Calculated properties

| Compound | Symmetry | Case | Theory | Remark | Result |
|---|---|---|---|---|---|
| cubic AlAs | No. 216 | Zn_Al at the Al core of the 30° Shockley partial dislocation, Burgers vector 1/6⟨112⟩, line along ⟨110⟩, glide plane (111), core structure: glide set, with its core atoms paired along the line, one defect per 16.1 Å of line | r2SCAN | this method missed its lab check in Si | defect–dislocation interaction energy at defect charge q = 0, with attraction counted as positive 1.01 eV |
| hexagonal GaN | No. 186 | substitutional Y on the Ga site at a perfect basal ⟨a⟩ screw dislocation, Burgers vector 1/3⟨11-20⟩, line along ⟨11-20⟩, core structure: shuffle set, in the middle of a six-membered ring, one defect per 12.7 Å of line | r2SCAN | this method missed its lab check in Si | dislocation binding energy for a Fermi level 0.16 eV above the valence band maximum, positive if attractive 1.73 eV; dislocation binding energy for a Fermi level 2.15 eV above the valence band maximum, positive if attractive 1.73 eV |
| W | Im-3m | In on W's site at the ⟨100⟩ edge dislocation, Burgers vector ⟨100⟩, line along ⟨011⟩, glide plane (011), one defect per 8.9 Å of line | RPBE on PBEsol geometries | the same calculation in r2SCAN missed its lab check | Eb to the dislocation, positive if attractive 1.68 eV |
| cubic SiC | No. 216 | Ge_Si at the Si core of the 90° Shockley partial dislocation, Burgers vector 1/6⟨112⟩, line along ⟨110⟩, glide plane (111), core structure: glide set, with the double-period reconstruction, one defect per 12.3 Å of line | r2SCAN | this method missed its lab check in Si | defect–dislocation interaction energy at defect charge q = 0, with attraction counted as positive 0.30 eV |
| Si | Fd-3m | Nb on Si's site at the Frank partial of interstitial type, Burgers vector 1/3⟨111⟩, line along ⟨110⟩, fault plane (111), core structure: 5/7 ring, with every atom fourfold, one defect per 15.4 Å of line | HSE06 on r2SCAN geometries | the same calculation in r2SCAN missed its lab check | defect–dislocation interaction energy at defect charge q = 0, with attraction counted as positive 2.19 eV |
| cubic GaAs | No. 216 | vacant Ga site at the Ga-core Lomer edge dislocation, Burgers vector 1/2⟨110⟩, line along ⟨110⟩, glide plane (001), core structure: 5/7 ring, one defect per 16.0 Å of line | r2SCAN | this method missed its lab check in Si; may be much too strong, as the cell's other dislocations add to the shear; includes the potential of a charged line, which depends on the cell; the crystal between the cell's cores is strongly sheared; a neighbour fills the vacancy at the core or in the bulk | dislocation binding energy for a Fermi level 0.24 eV above the valence band maximum, positive if attractive 1.96 eV; dislocation binding energy for a Fermi level 0.37 eV above the valence band maximum, positive if attractive 1.37 eV |
| cubic CdTe | No. 216 | Ag_i at the Cd core of the interstitial Frank partial dislocation, (111) stacking fault bounded by a 1/3⟨111⟩ partial running along ⟨110⟩, minimum-energy core found, linear defect density 1 per 18.5 Å | r2SCAN | this method missed its lab check in Si; includes the potential of a charged line, which depends on the cell | dislocation binding energy for a Fermi level 0.67 eV above the valence band maximum, positive if attractive 0.69 eV; dislocation binding energy for a Fermi level 1.15 eV above the valence band maximum, positive if attractive 0.69 eV |
| cubic InP | No. 216 | Al_In at the In core of the 30° Shockley partial dislocation, Burgers vector 1/6⟨112⟩, line along ⟨110⟩, glide plane (111), core structure: glide set, with its core atoms paired along the line, one defect per 16.7 Å of line | dielectric-dependent r2SCAN hybrid on r2SCAN geometries | the same calculation in r2SCAN missed its lab check in Si | defect–dislocation interaction energy at defect charge q = 0, with attraction counted as positive 0.14 eV |
| ZnSe | F-43m | Zn vacancy at the Se core of the 30° Shockley partial, Burgers vector 1/6⟨112⟩, line along ⟨110⟩, glide plane (111), lowest core structure found, one defect per 16.0 Å of line | dielectric-dependent r2SCAN hybrid on r2SCAN geometries | the same calculation in r2SCAN missed its lab check in Si; the core shifts or is rebuilt, so it depends on the defects' spacing | binding energy to the dislocation (positive = attractive) for a mid-gap Fermi level, charge state 0 at the core and -2 in the bulk 0.64 eV |
| cubic Ge | No. 227 | cobalt on the germanium site at the undissociated screw dislocation, Burgers vector 1/2⟨110⟩, line along ⟨110⟩, core structure: glide set, reconstructed with a double period, one defect per 16.1 Å of line | HSE06 on r2SCAN geometries | the same calculation in r2SCAN missed its lab check in Si; an electronic state is unsure | dislocation binding energy for a Fermi level 0.17 eV above the valence band maximum, positive if attractive 0.93 eV; dislocation binding energy for a Fermi level 0.42 eV above the valence band maximum, positive if attractive 0.73 eV |
| hexagonal AlN | No. 186 | Y substituting for Al at a c-type threading screw dislocation (TSD), pure screw, b = [0001] along its own line, minimum-energy core found, single defect in a cell 10.0 Å long along the line | r2SCAN | this method missed its lab check in Si | dislocation binding energy for a Fermi level 1.18 eV above the valence band maximum, positive if attractive 4.11 eV; dislocation binding energy for a Fermi level 3.33 eV above the valence band maximum, positive if attractive 4.58 eV |
| cubic GaSb | No. 216 | boron on the gallium sublattice at the Sb-core 90° Shockley partial dislocation, Burgers vector 1/6⟨112⟩, line along ⟨110⟩, glide plane (111), core structure: glide set, with the double-period reconstruction, one defect per 17.3 Å of line | r2SCAN | this method missed its lab check in Si | defect–dislocation interaction energy at defect charge q = 0, with attraction counted as positive 0.34 eV |
| cubic Au | No. 225 | interstitial B at the 60° dislocation with Burgers vector b = 1/2⟨110⟩, Burgers vector b = 1/2⟨110⟩, ξ = ⟨110⟩, glide on (111), linear defect density of 1 per 8.7 Å | r2SCAN on PBEsol geometries | this method missed its lab check in other metals | Eb to the dislocation, positive if attractive 0.43 eV |
| hexagonal ZnO | No. 186 | Na substituting for Zn at a c-type threading screw dislocation (TSD), pure screw, b = [0001] along its own line, minimum-energy core found, single defect in a cell 10.4 Å long along the line | r2SCAN | this method missed its lab check in Si | dislocation binding energy for a Fermi level 0.1 eV above the valence band maximum, positive if attractive 1.73 eV; dislocation binding energy for a Fermi level 1.17 eV above the valence band maximum, positive if attractive 1.37 eV |
| BP | F-43m | Ga on P's site at the B core of the 30° Shockley partial, Burgers vector 1/6⟨112⟩, line along ⟨110⟩, glide plane (111), core structure: glide set, with its core atoms paired along the line, one defect per 12.8 Å of line | dielectric-dependent r2SCAN hybrid on r2SCAN geometries | the same calculation in r2SCAN missed its lab check in Si | binding energy to the dislocation (positive = attractive) for a mid-gap Fermi level, charge state 0 at the core and -1 in the bulk 0.87 eV |
| cubic GaP | No. 216 | Zn_Ga substitutional defect in the Ga core of a pure-edge Lomer dislocation, Burgers vector 1/2⟨110⟩, line along ⟨110⟩, glide plane (001), core structure: 5/7 ring, one defect per 15.4 Å of line | HSE06 on r2SCAN geometries | the same calculation in r2SCAN missed its lab check in Si; may be much too strong, as the cell's other dislocations add to the shear; includes the potential of a charged line, which depends on the cell; the crystal between the cell's cores is strongly sheared | defect–dislocation interaction energy at defect charge q = -1, with attraction counted as positive 0.07 eV |
| cubic Ta | No. 229 | substitutional Ir on the Ta site at the 1/2⟨111⟩ edge dislocation, Burgers vector b = 1/2⟨111⟩, ξ = ⟨112⟩, glide on (110), linear defect density of 1 per 8.0 Å | r2SCAN on PBEsol geometries | this method missed its lab check | Eb to the dislocation, positive if attractive 0.21 eV |